Calculations on a CoNi(001) slab (Pnma, orthorhombic) (slab thickness = 9.9 Å) with HSE03 yield a calculated E_gap of 0.0 eV. With PET-OMat-S (machine-learned potential), we obtain for a neutral Mg vacancy (site 2 of 3) in Mg5Au4Ge (P4/mmm) (40-atom cell, from the pure elements) a formation energy of 1.7 eV. With hybrid DFT (HSE06), we obtain for a neutral Ta vacancy in TaMo7 (P4/mmm, tetragonal) (Ta-rich case, periodic cell with 32 atoms) (remark: doubtful: it includes the strain energy of another functional's geometry) a formation energy of 4.8 eV. With DFT (r2SCAN), we obtain for Co substituting for Ir in L12 VIr3 (1 out of 24) a mean density of states in a window of roughly ±0.4 eV centred on E_F of 0.589 states/eV per atom.